- TiN(100) (clean surface), C atom (in C9H17N2Zr; bonded to H, 2 C and Zr; one of 5 alike) of the adsorbed product of the step ZrCp(NMe2)3 → Zr(C5H5)(NMe2)2* + NMe2*, adsorption density 0.86 nm⁻²: RPBE ΔSCF on r2SCAN+rVV10 geometries (remark: not checked against measurements; the program warned about the relaxation's electronic state; the product may have lower forms) core-level C 1s binding-energy shift (relative to C bonded to H, 2 C and Zr in gaseous ZrCp(NMe2)3, after adding the adsorbate-free surface's work function) -1.95 eV
- zinc-blende SiGe (F-43m, No. 216), Ni_Si, an ordered alloy, charge +1, spin 1/2, about C3v symmetry, nucleus: Ni with 4 Ge at 2.31 to 2.35 Å, part of the defect and with the most spin: DFT-HSE06 (remark: transition-metal guests' couplings missed their lab check; sensitive to the k-mesh; much of the isotropic part may be the PAW potential's error; rough, as it's sensitive to the k-mesh; the orbital term is left out, and may be large) Fermi contact term for ⁶¹Ni 32.3 MHz
- V_O–S complex near the a-SiO₂/a-InGaZnO₄ interface, 5.6 angstroms inside the SiO₂ (amorphous) from interface 1: TASK (remark: one site in one model; shallow levels aren't counted) equilibrium trap charge state with EF at Ev of a-InGaZnO₄ 1 e, q at EF = E_CBM of amorphous InGaZnO₄ 0.00 e
- bare wurtzite ZnO(10-10), ordered monolayer of the phosphonic acid C11H25O3P (R-PO(OH)2 → RPO3H* + H*, R = undecyl, H* on a surface anion): r2SCAN+rVV10 on rev-vdW-DF2 geometries (remark: not checked against measurements; a small difference, which magnifies errors; at one density or more, a proton has passed between the heads, so the equation gives their average form) ΔE per added molecule (2.98 → 3.98 molecules/nm², ΔE < 0 favorable) -3.2 eV
- B1 MgO, B_Mg-B_Mg associate, charge +1, spin 1/2, about C2 symmetry, nucleus: B with 3 O at 1.43 to 1.49 Å, 1 B at 1.82 Å and 3 Mg at 2.43 to 2.44 Å, part of the defect and with the most spin, mean of 2 alike: DFT-HSE06 (remark: this charge is never the stable one) CQ(¹¹B) -0.60 MHz, ηQ 0.27, spin density integrated over the atom's Voronoi cell 0.297 electrons, s-projected spin magnetization within the atom's PAW sphere 0.042 electrons, p-orbital spin population in the atom's PAW sphere 0.177 electrons
- amorphous Ga-Zn oxide (Ga:Zn = 2:1), O atom (bonded to 1 Ga and 3 Zn at 1.89 to 2.06 Å), defect-free, quenched sample 3: LAK on r2SCAN geometries (remark: such values missed their lab check; a learned potential made the glass) electric quadrupole coupling constant C_Q of the O-17 nucleus -1.52 MHz
- C (Fd-3m), Tc on C's site, charge +1, spin 1, about Td symmetry, nucleus: Tc with 12 C at 1.84 to 2.58 Å, part of the defect and with the most spin: r2SCAN on HSE06 geometries spin density integrated over the atom's Voronoi cell 1.528 electrons
- rutile SnO2 (P42/mnm), In on Sn's site, charge +1, spin 1, about C2v symmetry, nucleus: O with 2 Sn at 2.17 to 2.18 Å and 1 In at 2.31 Å, with the most spin, mean of 2 alike: r2SCAN on HSE06 geometries nuclear quadrupole coupling constant of ¹⁷O -10.1 MHz, spin density integrated over the atom's Voronoi cell 0.741 electrons
- BeSe (F-43m, No. 216), decohesion between adjacent (111) planes, split across an interplanar gap of 2.24 Å, exposing beryllium on one face and selenium on the opposite face: DFT-r2SCAN (remark: may depend on the slab's thickness) energy per unit area to pull the two halves far apart without relaxation 3.751 J m⁻²
- β-Si₃N₄(0001) (NH₂: 6.0 nm⁻², NH: 6.0 nm⁻²), etch step (*N)2SiF2 + PF3(g) → (*N)SiF3 + *N(PF2) (PF3 breaking the Si-N back bond; once the site has reacted with 1 HF; the site also has a dative bond to *NH2), simulation cell of 1.50 nm²: r2SCAN+rVV10 HOMO level of the slab before the etch step (E_vac = 0) -4.59 eV, slab conduction band minimum (CBM) including surface states, relative to vacuum, before reaction -0.72 eV
- the aqueous equilibrium [Ti(OH)4(H2O)2] + NH3 ⇌ [Ti(NH3)(OH)4(H2O)] + H2O: r2SCAN-D4/SMD//B3LYP-D4 with 12 explicit outer waters (remark: not checked against measurements, and ωB97M-V/SMD's mean absolute error on binding constants is 2.5 log units; a structure keeps a stray imaginary mode) decadic logarithm of Keq at 25 °C 3.6
- the aqueous cleavage of the Sn-O bond of Sn(OH)3-OSn(OH)3 (a cluster model of SnO2) by HF, 1 further explicit water, etchant at 1 mol/L, a path on which the metal first binds the new group: ωB97M-V/SMD//B3LYP-D4 (remark: this method missed its lab check; includes the metal's uptake of water; the metal may hold too few waters; forms with a further bridge, which can be much lower, were left out) electronic energy change from the isolated reactants to the product complex -96.3 kJ/mol